Crystal & Symmetry & Case & Theory & Remark & Result \\
\hline
CaLa$_2$Te$_3$ & No. 164 & +1.8% shear deformation between [0001] and [1-100] & PET-OMat-S (machine-learned potential) & without LO-TO splitting & top optical phonon 168 cm⁻¹ \\
Hf3S4Se2 & P31m & - & rev-vdW-DF2 & - & energy of formation -1.67 eV per atom \\
In$_2$B$_3$P$_5$ & No. 44 & keeping the Ga$_2$B$_3$P$_5$ lattice & r2SCAN & - & density of states within about 0.2 eV of the Fermi level 0.051 states/eV per atom \\
Cs$_2$LiRhCl$_6$ & No. 164 & - & r2SCAN & - & energy of formation -1.76 eV per atom \\